{"formula": "CoSnCl₂F₄", "sg": "P-1", "xc": "r2SCAN", "remark": "doubtful: it relaxed to a cell whose proportions differ from the given one's by over 8%", "compression modulus [GPa]": 31}
{"formula": "Ag4Sn", "sg": "I4/m", "xc": "MACE-MPA-0 (machine-learned potential)", "compression modulus [GPa]": 69}
{"formula": "Cu₂NiSiSe₂Te₂", "sg": "C2", "xc": "PET-OMat-S (machine-learned potential)", "compression modulus [GPa]": 62}
{"formula": "BaCa₃Pd", "sg": "Pm-3m", "xc": "r2SCAN", "compression modulus [GPa]": 24}